Computed values

Formula	Space group	Theory	Electronic density of states N(EF) with SO coupling [per eV per atom]
Ta3Te4Se2	C2/m	r²SCAN+rVV10	0.33